First-principles data

With r²SCAN+rVV10, we obtain for C₆H₁₀S (space group C2/c, monoclinic) a density-of-states mass of conduction electrons of 1.3 m0, a 300 K effective density of conduction-band states N_C of 3.7e+19 per cm³, an energy difference between the first and second conduction bands of 0.34 eV, an effective mass of a hole (m*_h) of 9.0 m0, a hole DOS mass m_dh of 11 m0 and an effective density of states at the valence band edge at 300 K of 9.6e+20 per cm³.
With r²SCAN+U, we obtain for CsCr2TiO8 (space group C2/m) an O 2p orbital occupancy per atom of 4.7 and a centroid of the occupied O 2p PDOS (E_F = 0) of -4.49 eV.
Calculations on Mg8IrGa2 (space group C2/m) with DFT-r2SCAN yield a calculated band gap in the presence of spin-orbit coupling of 0.00 eV.
Calculations on Ir1 La8 Pt2 Ru1 (space group P2/m, monoclinic) with DFT-r2SCAN yield an average Bader charge of La of 1.12 e, an average Bader charge of Ru of -2.18 e, an average Bader charge of Ir of -2.36 e and an average Bader charge of Pt of -2.22 e.
With r²SCAN+U, we obtain for Mg3 Mn1 O4 (space group I4/mmm, tetragonal) a net spin moment of 0.00 μ_B/atom.
Calculations on Ac4 Br5 Sb1 (space group C2/m, monoclinic) with r²SCAN+rVV10 yield a Sb-site V_zz of -5.77 ×10²¹ V/m², a quadrupole asymmetry parameter for antimony of 0.86, a magnitude of e²qQ/h at the Sb site of 75.8 MHz and a frequency of the uppermost Sb NQR line of 20.5 MHz.
With DFT-r2SCAN, we obtain for Nd2MgGe2 (space group P4/mbm) a Mg-site V_zz of -0.36 ×10²¹ V/m², a quadrupole asymmetry parameter for magnesium of 0.00, a magnitude of e²qQ/h at the Mg site of 1.73 MHz, a frequency of the uppermost Mg NQR line of 0.519 MHz, a Ge-site V_zz of -8.93 ×10²¹ V/m² and a quadrupole asymmetry parameter for germanium of 0.98.
With DFT-r2SCAN, we obtain for Ag1 Ca2 Zn3 (space group Fmmm, orthorhombic) a wavelength of the dip in R(λ) of 640 nm and a dip reflectivity R_dip of 66 %.
With DFT-r2SCAN, we obtain for Ag1 Ir1 O4 (space group P1̄, triclinic) a ΔE_f of -0.49 eV per atom.
With DFT-r2SCAN, we obtain for Bi1 Ir1 O8 Y2 (space group Cmmm, orthorhombic) an average volume per atom of 13.7 Å³/atom.
With DFT-r2SCAN, we obtain for Cu4 Rh3 Ti4 (space group Immm, orthorhombic) a ΔE_f of -0.46 eV per atom.
With DFT-r2SCAN, we obtain for CsGd2F7 (space group Cmmm) a maximum spin moment within an atomic sphere of 6.85 μB.
Calculations on Al1 Co1 Fe7 Nb3 (space group P3m1, trigonal) with DFT-r2SCAN yield an elastic constant C11 of 297 GPa, an elastic constant C12 of 117 GPa, an elastic constant C13 of 107 GPa, an elastic constant C33 of 312 GPa, an elastic constant C44 of 73.6 GPa and an elastic constant C14 of 5.2 GPa.
Calculations on Fe3 Ge2 V2 (space group R3m, rhombohedral) with r²SCAN shifted to the HSE06 gap yield a real part of the refractive index at 589 nm with the electric field perpendicular to c of 7.15 and an index of refraction along c at a wavelength of 589 nm of 6.16.
With DFT-r2SCAN, we obtain for Al1 Co1 Ru1 Zr1 (space group F4̄3m, cubic) an average volume per atom of 14.5 Å³/atom.
With DFT-r2SCAN, we obtain for ordered CaCu₂Sn₁.₅Ge₀.₅ (space group P4̄m2, tetragonal) a Ca-site V_zz of 0.97 ×10²¹ V/m², a quadrupole asymmetry parameter for calcium of 0.17, a magnitude of e²qQ/h at the Ca site of 0.959 MHz, a frequency of the uppermost Ca NQR line of 0.205 MHz, a Ge-site V_zz of -8.44 ×10²¹ V/m² and a quadrupole asymmetry parameter for germanium of 0.00.
Calculations on O12 Pt2 Y5 (space group C2/m, monoclinic) with DFT-r2SCAN yield an Y 4d partial density of states at the Fermi level per eV per Y atom of 0.033, a Pt 5d partial density of states at the Fermi level per eV per Pt atom of 1.03 and an O 2p partial density of states at the Fermi level per eV per O atom of 0.26.
With DFT-HSE06, we obtain for TlIn2UI6 (space group R3) a calculated minimum vertical gap between the valence and conduction bands of 2.81 eV.
With DFT-r2SCAN, we obtain for H2 Mg3 Mo2 O10 (space group P2₁/c, monoclinic) an average Bader charge of Mg of 1.77 e, an average Bader charge of Mo of 2.76 e, an average Bader charge of O of -1.20 e and an average Bader charge of H of 0.60 e.
Calculations on As2 Bi1 Hf4 P1 (space group P6̄m2, hexagonal) with DFT-r2SCAN yield a modulus of rigidity (G) of 68.9 GPa, a Young modulus of 175 GPa, a Poisson's ratio (μ) of 0.27, a mass per unit volume of 11.1 g/cm³, a modulus of hydrostatic compression of 127 GPa and a universal anisotropy index A^U of 0.88.
With DFT-r2SCAN, we obtain for Ba2 F8 Zn1 (space group C2/m, monoclinic) an energy above hull (E_hull) of 60 meV per atom, an atomization energy per atom of 4.11 eV per atom and a mass per unit volume of 5.05 g/cm³.
Calculations on F6 K1 Pu1 Rb1 (space group P3̄1c, trigonal) with DFT-r2SCAN yield a magnetic polarization J of 0.24 T.
With DFT-r2SCAN, we obtain for Hf1 P1 Pd5 (space group P4/mmm, tetragonal) a Hf 5d orbital occupancy per atom of 2.7, a centroid of the occupied Hf 5d PDOS (E_F = 0) of -3.81 eV, a Pd 4d orbital occupancy per atom of 9.2, a centroid of the occupied Pd 4d PDOS (E_F = 0) of -3.89 eV, a P 3p orbital occupancy per atom of 3.6 and a centroid of the occupied P 3p PDOS (E_F = 0) of -5.36 eV.
With DFT-r2SCAN, we obtain for Ge1 Ta2 (space group Pnma, orthorhombic) a spectral reflectance R(λ) at 450 nm of 49 %, a spectral reflectance R(λ) at 550 nm of 53 %, a spectral reflectance R(λ) at 633 nm of 55 % and a spectral reflectance R(λ) at 650 nm of 55 %.